DFT-r2SCAN predicts that Cu at the B position in cubic boron arsenide in F-43m (charge-state-specific ground-state geometry) (remark: not checked against measurements) has a relaxation volume in charge state -2 with the Fermi level at the valence band maximum of 11.2 Å3, a relaxation volume in charge state -2 with the Fermi level at the conduction band minimum of 13.5 Å3, a gradient of formation energy against tensile biaxial strain, (001) plane, charge -2, p-type limit (E_F at VBM) of -152 meV/% and a linear coefficient of E_f(ε) for uniaxial stress in the [110] direction, ε > 0 in tension, charge state -2, ε_F at the VBM of -75 meV/%.
DFT-r2SCAN gives Br_i migration in IrSi (iridium monosilicide) in Pnma (stable site: Br on an Si site with the Si kicked out, topmost saddle for [010] hopping, Br surrounded by 4 Si and 4 Ir, host Si pushed off-site) (remark: rough, from a coarse k-mesh) a relaxation volume ΔV_rel of 26.7 Å3.